formula	case	functional	remark	result
BH<sub>2</sub>OC(CH<sub>3</sub>)(CHC(CH<sub>3</sub>)(O))(a) → BHOC(CH<sub>3</sub>)(CHC(CH<sub>3</sub>)(O))(a) + H(a) on ruthenium(10-11)	-	r²SCAN+rVV10//rev-vdW-DF2	not checked against measurements	reaction energy at infinite separation of the adsorbed species -0.48 eV
bare Mo(110)	reaction [C4H9S]* + InMe3 → Me* + [C4H9S]InMe2* (InMe3 = trimethylindium) at a full inhibitor layer of butanethiol (bound by BuSH → C4H9S* + ½ H2; 5.9 per nm²), less one molecule per cell,, 1.54 nm² cell	rev-vdW-DF2//r²SCAN+rVV10	not checked against measurements; other bonds change too	reaction energy to the adsorbed products, relative to the separated reactants -0.60 eV